First-principles data

isolated Nb adatom at a close-packed step edge of Rh(100)
functional: RPBE
total-energy difference, adatom at the base of the step minus adatom on the terrace: -0.341 eV

amorphous In-Ga oxide (In:Ga = 1:1), In atom (bonded to 5 O; 3.64 Å from the defect) at an O vacancy with one H 2.4 Å away (charge -1; as H on metal; the missing O was bonded to 1 In and 2 Ga; the metals nearest to the vacant site are Ga at 1.3 Å, In at 1.9 Å, Ga at 2.2 Å, Ga at 3.6 Å and In at 3.6 Å)
functional: HSE06 on r²SCAN geometries
remark: such values missed their lab check, which had only other elements; a learned potential made the glass; metals trap two of the electrons, and in HSE06 such forms are almost never as stable as charge +1
¹¹⁵In NMR quadrupolar coupling parameter C_Q: -239 MHz

Q³ α-cristobalite SiO2(101) surface (4.9 SiOH nm⁻²), band of the symmetric C-H stretch of CH3 bonded to C (6 modes per cell) at the reacting site after the step O-H* + Hf(OiPr)4 → O-Hf(OiPr)3* + iPrOH, in-plane cell area of 1.6 nm²
functional: DFT-PBEsol
remark: another conformer than in r2SCAN+rVV10; the product may have lower forms
mean length of the bonds involved in the stretch: 1.104 angstrom

a shorted capacitor of polar (Pca21) Hf0.5Zr0.5O2 (111) between Ir(111) electrodes, 6 cation planes thick, ordered alloy, fcc Ir strained to fit the film, abrupt single-domain model, polarization counted from cubic fluorite, with 1/2 F added for each outermost cation at its top interface, at the bottom electrode
functional: TASK on r²SCAN+rVV10 geometries
remark: the same calculation in r2SCAN+rVV10 missed its lab check; includes any change in the interface's bonding
electron barrier with polarization pointing away from the electrode minus that with it pointing toward the electrode: -0.10 eV

amorphous In-Ga-Zn oxide (In:Ga:Zn = 1:4:1), Ga atom (bonded to 4 O; to 5 O without the defect; 2.07 Å from the defect) at an O vacancy (charge +2; the missing O was bonded to 1 In and 2 Ga; nearest metals Ga at 2.1 Å, In at 2.1 Å, Ga at 2.6 Å, Ga at 3.0 Å and In at 3.5 Å)
functional: HSE06 on r²SCAN geometries
remark: such values missed their lab check; a learned potential made the glass
⁷¹Ga C_Q: -20.2 MHz

ZrO2(-111) (monoclinic, clean surface), F atom (bonded to Si, and to Zr of the surface; F-Si 1.67 Å, F-surface Zr 2.35 Å) of intact adsorbed SiF4, surface coverage 0.75 nm⁻²
functional: r²SCAN ΔSCF on r²SCAN+rVV10 geometries
remark: its lab check passed, but had no case like this; at best metastable, as a reacted form is lower
F 1s core ionization energy (relative to the vacuum level of the surface with no adsorbate, calibrated using one experimental peak): 691.84 eV

silicon-rich amorphous SiN:H containing 13 at.% hydrogen (modeled as Si52N56H16), reaction Si-H + H2 → Si-H + H2 of one molecule with one Si-H bond, for a 1.46 Å Si–H bond picked as representative, Si environment 1 H + 2 N + 1 Si, leaving H attached to 1 Si
functional: PBE0-D3(BJ) on r²SCAN+rVV10 geometries
remark: barely checked against measurements; the glass is a bond-switching model; other bonds change too; probably about 0.2 eV too low, to judge by coupled cluster on molecules
barrier height ΔE‡ relative to the infinitely separated molecule and glass: 2.60 eV
Ea (from the molecule's lowest state next to the bond): 2.63 eV

Sc at the Cu(111)/β-Si3N4(0001) coincidence interface, substitutional at the Cu site under greatest compression, 0.50 nm² per solute, 9:1 supercell matching, rotation 0°, in-plane strain in Si3N4 of -0.3% and -0.3%
functional: DFT-r2SCAN
remark: not checked against measurements; an idealized interface, with no sites tried inside the Si3N4
E_seg relative to a substitutional site in bulk Cu (negative if bound): 0.27 eV

the aqueous cleavage of the Hf-O bond of Hf(OSiH3)2(OH)-OSiH3 (a cluster model of a silicate of Hf) by F⁻, 3 further explicit waters, etchant at 1 mol/L, a path on which the metal first binds the new group
functional: PBE0-D3(BJ)/SMD//B3LYP-D4
remark: this method missed its lab check; includes the metal's uptake of water; the metal may hold too few waters; forms with a further bridge, which can be much lower, were left out
ΔG(separated reactants → reactant complex) at 25 °C: -26.6 kJ/mol
first transition-state free energy referenced to the reactants at infinite separation (hafnium–fluorine bond formation, 25 °C): 16.7 kJ/mol
ΔG of the first intermediate (bond unbroken, new non-aqua ligand on the metal) vs. separated reactants at 25 °C: -58.2 kJ/mol
relative Gibbs energy of TS2 (2 H transfers, 25 °C, separated reactants = 0): -22.4 kJ/mol
G_rel of intermediate 2 after coordination of a new non-water ligand to the metal and before bond cleavage (25 °C, reference: separated reactants): -26.5 kJ/mol
ΔG(TS3, Hf–O cleavage) vs. separated reactants at 25 °C: 0.1 kJ/mol

gallium nitride, K dopant on a Ga site, charge 0, spin 1, about Cs symmetry, nucleus: Ga with 4 N at 1.93 to 1.94 Å, 1.94 Å from the atom with the most spin, mean of 2 alike
functional: PBEsol on HSE06 geometries
remark: the isotropic part lacks core polarization
isotropic hyperfine parameter a(⁶⁹Ga): -34.4 MHz
⁶⁹Ga anisotropic hyperfine parameter b (A∥ = a + 2b): -0.57 MHz

loss of one H atom from adsorbed CH3NHCH2CH2N(CH3)CH3 to the surface, forming CH3N(CH3)CH2CH2NCH3* and H*, on Al-terminated NiAl(100)
functional: rev-vdW-DF2
remark: not checked against measurements
reaction energy at infinite separation of the adsorbed species: -0.73 eV

atomic N adsorbed on Ge(111), with one H on each top Ge atom, coverage of 0.80 nm⁻²
functional: rev-vdW-DF2//r²SCAN+rVV10
remark: not checked against measurements; at best metastable, as a reacted form is lower in r2SCAN+rVV10; a bond of the surface opens
ΔE_ads (negative means binding): -2.84 eV
Ead referenced to 0.5 N2: 2.32 eV

bare β-Si3N4(0001), surface Si atom (bonded to 3 N, and to N of the adsorbate; 0.2 Å below the adsorbate-free surface's top heavy atom) beside reacted SiH3(NMe2) (split into C2H8NSi (on N and Si) and H (on Si)), coverage 0.67 per nm²
functional: r²SCAN ΔSCF on r²SCAN+rVV10 geometries
remark: its lab check passed, but had no case like this; the surface is metastable, as it has a lower form; other products may be lower
Si 2p3/2 core ionization energy (relative to the vacuum level of the surface with no adsorbate, calibrated using one experimental peak): 107.05 eV
ΔEB(Si 2p3/2) relative to the substrate line: 0.24 eV
ΔBE_initial(Si 2p3/2) vs. substrate peak: 0.25 eV
screening component of the substrate-referenced silicon 2p3/2 binding-energy shift: -0.01 eV

reaction Ni(tmeda)Cl2* + H* → Ni(tmeda)Cl* + HCl* on Al-terminated Ni2Al3(10-11), tmeda: tetramethylethylenediamine
functional: optB88-vdW//rev-vdW-DF2
remark: the same calculation in rev-vdW-DF2 missed its lab check; the path may rise further; only an estimate, as no saddle converged
E_act vs. separately adsorbed reactants: 3.06 eV

fluorinated m-ZrO2(-111) with 18.0 F/nm², reaction Zr* + 4 F* + H(Me2amd)(g) → Zr vacancy + ZrF3(Me2amd)(g) + HF(g) (Me2amd = N,N'-dimethylacetamidinate) at a top Zr atom (originally bonded to 6 F; already out on the surface, 6.4 Å from its lattice site), on a reconstructed surface, cell area 1.33 nm²
functional: rev-vdW-DF2//r²SCAN+rVV10
remark: r2SCAN+rVV10 missed its lab check on which materials etch; the surface has many rebuilt forms, and lower ones may exist; the surface is metastable, as it has a lower form
net reaction energy per atom removed: 2.35 eV

Ni diffusion in bulk Cu
functional: DFT-PBEsol
remark: the same calculation in r2SCAN missed its lab check
Ni_Cu–V_Cu pair migration barrier: 1.14 eV

amorphous InGaZnO4 (cooled at 270 K/ps), O atom (of a hydroxyl; neighbours Zn at 2.04 Å (which has 5 O), Zn at 2.06 Å (4 O), In at 2.21 Å (5 O); H at 0.984 Å; 0.98 Å from the defect) at two interstitial H from a split H2 (charge 0; as one H on metal and a hydroxyl; the metals nearest to either H are Zn at 1.7 Å, In at 2.1 Å, Zn at 2.5 Å, Zn at 2.5 Å and In at 2.7 Å)
functional: HSE06 on r²SCAN geometries
remark: such values missed their lab check; a learned potential made the glass
C_Q (e²qQ/h) of ¹⁷O: -4.86 MHz
EFG asymmetry parameter η: 0.28

divanadium nitride (space group P-31m), Ag solute, chemical potentials bounded by the elemental phases or spontaneous vacancy formation, competing compounds not considered
functional: RPBE on r²SCAN geometries
remark: not checked against measurements
V-rich equilibrium activation enthalpy of interstitial diffusion, with its most stable site as the zero of energy: 4.21 eV
N-rich equilibrium activation enthalpy of interstitial diffusion, with its most stable site as the zero of energy: 5.48 eV

heavily doped AlP (F-43m) with 1.56% substitution of Al by Ge ([Ge] = 3.8×10²⁰ cm⁻³), without spin-orbit coupling, periodic arrangement of neutral dopant atoms, undoped bulk r2SCAN cell dimensions
functional: TASK on r²SCAN geometries
remark: not checked against measurements; dopant states pin the Fermi level, so the carrier count is an estimate
fraction of the conduction band edge state on germanium: 2.0 %
CB edge exchange splitting (minority spin minus majority spin): 0.016 eV

4H-silicon carbide, complex formed by a Mg dopant on a Si site and a native C interstitial, at the k site of the Si sublattice, magnetization 0 μB (charge state +2) and 1 μB (charge state +1), metastable geometry in charge state +2
functional: DD-r²SCAN
remark: it has rearranged away from the named sites; the same atoms are lower as another defect
trap level Et − Ev (+2/+1): 0.43 eV
trap depth Ec − Et (+2/+1): 3.08 eV

(100) silicon with a 2×1 dimer reconstruction and every dimer atom singly F-terminated, etch step (*Si)2SnF2 → the surface without it + SnF2(g) (SnF2 leaving; once the site has reacted with 1 F2; Sn in place of the reacting Si atom), simulation cell of 1.18 nm²
functional: r²SCAN+rVV10
remark: this method missed its lab check on desorption
net energy change of the reaction ending in isolated products: 2.16 eV

amorphous InGaZnO_x (In/Ga/Zn molar ratio 5/1/6), O atom (bonded to 2 In and 2 Zn at 1.95 to 2.16 Å), quenched structure 5, no defects
functional: r²SCAN with semicore states
remark: such values missed their lab check; a learned potential made the glass
C_Q (e²qQ/h) of ¹⁷O: 0.76 MHz

zinc-blende GaAs (space group F-43m), Si on Ga's site next to Zn on Ga's site, charge 0, Cs symmetry
functional: DFT-r2SCAN
average distance between the defect Si and its 4 neighbouring As atoms in a supercell of 64 lattice sites sampled at a single k-point: 2.395 angstrom
net integrated spin magnetization: 0 μ_B

interstitial H in amorphous In-Ga-Sn oxide (In:Ga:Sn = 4:1:1)
functional: HISS
remark: a learned potential made the glass; not checked against measurements; leaves out levels buried in the valence band; some of its traps are shallow in r2SCAN, and may ionise in a larger cell
standard deviation over sites of the occupied Kohn-Sham defect level, charge -1, hydroxyl beside two trapped electrons: 0.62 eV